Computed values

InGaZnO4 (P2/m), Au on Ga's site, Ga and Zn ordered in rows, charge 0, atom: O with 2 Zn at 1.91 Å and 1 Ga at 1.92 Å, 2.5 Å from the defect; r2SCAN ΔSCF (remark: such values missed their lab check); core-level O 1s binding-energy shift (relative to the same site in the perfect crystal) -0.91 eV; core-level O 1s binding-energy shift (relative to the mean over O's sites in the perfect crystal) -0.83 eV; initial-state part of the O 1s shift (relative to the same site in the perfect crystal) -0.72 eV; final-state (screening) part of the O 1s shift (relative to the same site in the perfect crystal) -0.19 eV